Simulation summary

DFT (r2SCAN) gives the C<sub>O</sub>-La<sub>Zr</sub> complex in HfZrO<sub>4</sub> (Pc) (polar orthorhombic phase, Hf and Zr in alternate (001) planes, charge +1, at a 4-fold site of O, C1 symmetry, local vibrational mode: the only one) (remark: the structure may be metastable in r2SCAN) a proportion of the vibrational mode's kinetic energy localised on the carbon of the defect of 0.67, a fraction of the mode's kinetic energy on one O atom 1.50 Å from the defect C atom of 0.15 and a fraction of the mode's kinetic energy on one O atom 1.51 Å from the defect C atom of 0.14.

DFT (r2SCAN) gives the C<sub>Si</sub>-C<sub>Si</sub> complex in 3C-SiC (3C polytype, charge +2, Cs symmetry, local vibrational mode: the 5th highest of 6, mostly of atoms other than the defect's C and C, in a phonon gap) (remark: the structure may be metastable in r2SCAN) a fraction of the mode's kinetic energy on a nearby C atom (larger contribution of 2 such atoms) of 0.18, a normalised kinetic energy distribution (KED) weight of the C atom contributing less to the mode out of 2 nearby of 0.17, a kinetic-energy fraction of the mode carried by the higher-contributing of 2 C atoms 1.61 Å from the defect's C of 0.10, a fraction of the mode's kinetic energy on a C atom 1.61 Å from the defect C (smaller fraction of 2 such atoms) of 0.10, a max. E<sub>kin</sub>(atom)/E<sub>kin</sub>(mode) among the 3 C atoms at 1.53 Å from the defect C of 0.06 and an E<sub>kin</sub>(atom)/E<sub>kin</sub>(mode) for one C at 1.48 Å from the defect C of 0.05.

DFT (r2SCAN) predicts that the P<sub>Ge</sub> defect in zinc-blende SiGe (an ordered alloy, charge +1, Td symmetry, local vibrational mode: the 2nd highest of 2, degenerate, in a phonon gap) has a proportion of the vibrational mode's kinetic energy localised on the phosphorus of the defect of 0.19, a fraction of the mode's kinetic energy on a nearby Ge atom (larger contribution of 2 such atoms) of 0.07, a normalised kinetic energy distribution (KED) weight of the Ge atom contributing less to the mode out of 2 nearby of 0.07, a fraction of the mode's kinetic energy on a Si atom 2.36 Å from the defect's P atom (largest fraction among 3 such atoms) of 0.07, a 2nd largest fractional contribution to the mode kinetic energy among the 3 Si neighbours 2.36 Å away from the P of the defect of 0.03 and a 3rd largest fractional contribution to the mode kinetic energy among the 3 Si neighbors 2.36 Å away from the P of the defect of 0.02.

DFT (r2SCAN) gives the Sn<sub>In</sub>-H<sub>i</sub> complex in cubic InP (F-43m) (charge 0, C3v symmetry, local vibrational mode: the highest of 4, mainly a stretch of P-H) a proportion of the vibrational mode's kinetic energy localised on the hydrogen of the defect of 0.97, a kinetic energy distribution (KED) fraction for one phosphorus atom 1.44 Å from the defect's hydrogen of 0.03 and an angle between ⟨111⟩ and the displacement of the defect H atom of 0 deg.